Crystal  Case  Functional  Remark  Excess energy over the bulk monoclinic (P21/c) polymorph and free H2O molecules at 0 K [meV per cation]
a free-standing (-101) film of 8 cation layers cut from monoclinic (P21/c) ZrO2  with 4 H2O taken up on each face per 35 Å² cell  PBEsol on r2SCAN+rVV10 geometries  not checked against measurements  -180.1
M-phase (P21/c) HfO2 (-101) film with 8 layers of metal ions and vacuum on both sides  with 3 H2O taken up on each face per 35 Å² cell  LDA on r2SCAN+rVV10 geometries  not checked against measurements  -181.9
a free-standing (111) film of 5 cation layers cut from monoclinic (P21/c) Hf0.5Zr0.5O2  Hf and Zr in alternate planes, with 1 H2O taken up on each face per 49 Å² cell  one-shot HSE06 on r2SCAN+rVV10 orbitals and geometries  not checked against measurements  246.4